{"compound": "removal of the dimethylacetamidinate ligand from Pd(OH)(Me-amd) in the gas phase, leaving Pd(OH)", "system": "Me-amd: N,N'-dimethylacetamidinato", "method": "ωB97M-V//ωB97X-D3(BJ)", "remark": "not checked against measurements", "bond dissociation energy at 0 K [eV]": 2.57}
{"compound": "gas-phase dissociation SbH2(NEt2) → SbH2 + NEt2", "method": "r²SCAN-D4//ωB97X-D3(BJ)", "remark": "not checked against measurements", "bond dissociation energy at 0 K [eV]": 1.73}
{"compound": "gas-phase dissociation Cr(CO)4(PMe3) → Cr(CO)3(PMe3) + CO", "method": "r²SCAN-D4//ωB97X-D3(BJ)", "remark": "not checked against measurements", "bond dissociation energy at 0 K [eV]": 1.99}
{"compound": "gas-phase dissociation S(NHMe)(NEtMe) → S(NEtMe) + NHMe", "method": "B2GP-PLYP-D3(BJ)//ωB97X-D3(BJ)", "remark": "not checked against measurements", "bond dissociation energy at 0 K [eV]": 2.16}
{"compound": "gas-phase dissociation AlMe2(dmae) → AlMe2 + dmae", "system": "dmae: 2-dimethylaminoethoxo", "method": "CCSD(T)//ωB97X-D3(BJ)", "remark": "not checked against measurements", "bond dissociation energy at 0 K [eV]": 6.04}
{"compound": "gas-phase dissociation NiCl2(tmeda) → NiCl(tmeda) + Cl", "system": "tmeda: tetramethylethylenediamine", "method": "PBE0-D3(BJ)//ωB97X-D3(BJ)", "remark": "not checked against measurements", "bond dissociation energy at 0 K [eV]": 3.70}
{"compound": "gas-phase dissociation W(CO)4(py) → W(CO)3(py) + CO", "system": "py: pyridine", "method": "r²SCAN-D4//ωB97X-D3(BJ)", "remark": "not checked against measurements", "bond dissociation energy at 0 K [eV]": 2.00}
{"compound": "gas-phase dissociation Ti(OMe)4(SMe2) → Ti(OMe)4 + Me2S", "method": "r²SCAN-D4//ωB97X-D3(BJ)", "remark": "not checked against measurements", "bond dissociation energy at 0 K [eV]": 0.33}
{"compound": "gas-phase dissociation CoCp(SMe2) → CoCp + Me2S", "method": "ωB97M-V//ωB97X-D3(BJ)", "remark": "not checked against measurements", "bond dissociation energy at 0 K [eV]": 1.35}
{"compound": "gas-phase dissociation Cr(CO)4(CNMe) → Cr(CO)3(CNMe) + CO", "system": "CNMe: methyl isocyanide", "method": "PBE0-D3(BJ)//ωB97X-D3(BJ)", "remark": "not checked against measurements", "bond dissociation energy at 0 K [eV]": 1.79}
{"compound": "the gas-phase dissociation ScEt2(OH) → ScEt2 + OH", "method": "PBE0-D3(BJ)//ωB97X-D3(BJ)", "remark": "not checked against measurements", "bond dissociation energy at 0 K [eV]": 5.49}
{"compound": "removal of N2 from gaseous Cr(CO)4(N2) to leave Cr(CO)4", "method": "ωB97M-V//ωB97X-D3(BJ)", "remark": "not checked against measurements", "bond dissociation energy at 0 K [eV]": 0.80}
{"compound": "gas-phase dissociation ScPhCl2 → ScPhCl + Cl", "method": "PBE0-D3(BJ)//ωB97X-D3(BJ)", "remark": "not checked against measurements", "bond dissociation energy at 0 K [eV]": 5.22}
{"compound": "the gas-phase dissociation RhH(chd) → Rh(chd) + H", "system": "chd: 1,3-cyclohexadiene", "method": "CCSD(T)//ωB97X-D3(BJ)", "remark": "not checked against measurements; some of this molecule's thresholds have a large triples correction", "bond dissociation energy at 0 K [eV]": 3.10}